With r²SCAN+rVV10, we obtain for TiNF (space group P4/nmm) a calculated density of 3.93 g cm⁻³, an energy above the lowest-energy combination of other phases of 36 meV/atom and a cohesive energy of 6.07 eV atom⁻¹.

Calculations on ordered Ga$_{0.2}$Al$_{0.8}$ (space group R$\bar{3}$m) with r²SCAN yield a calculated density of 3.64 g cm⁻³, a cohesive energy of 3.41 eV atom⁻¹ and a N(E$_{F}$) of 0.386 per eV per atom.

With r²SCAN, we obtain for cotunnite-type CaH2 (space group Pnma) a calculated density of 1.98 g cm⁻³, an energy above the lowest-energy combination of other phases of -350 meV/atom and a cohesive energy of 2.92 eV atom⁻¹. In experiments on it, the density is 1.9 g/cm³ (orthorhombic, calculated from unit cell) and the cohesive energy is 2.75 eV per atom.

With PBEsol, we obtain for ordered Mg$_{0.25}$Cd$_{0.75}$Ag (space group R$\bar{3}$m) a calculated density of 9.11 g cm⁻³ and a N(E$_{F}$) of 0.26 per eV per atom.

Calculations on Sn$_{2}$(BF$_{4}$)F$_{3}$ (space group P3m1) with r²SCAN yield a calculated density of 3.62 g cm⁻³ and a cohesive energy of 4.58 eV atom⁻¹.

Calculations on B$_{2}$S$_{3}$ (space group Cm) with r²SCAN yield a calculated density of 1.52 g cm⁻³, an energy above the lowest-energy combination of other phases of -33 meV/atom and a cohesive energy of 4.75 eV atom⁻¹. Experiment gives B2S3 (amorphous) a density of 1.55 g/cm³ (298 K). Experiment gives B2S3 (phase not stated) a cohesive energy of 4.4 eV per atom (heats of formation).

Calculations on Tl2TiO3 (space group Pnma) with r²SCAN yield a calculated density of 7.19 g cm⁻³, an energy above the lowest-energy combination of other phases of 82 meV/atom and a cohesive energy of 4.89 eV atom⁻¹.

Calculations on ZnNH (space group P4/nmm) with rev-vdW-DF2 yield a calculated density of 4.28 g cm⁻³.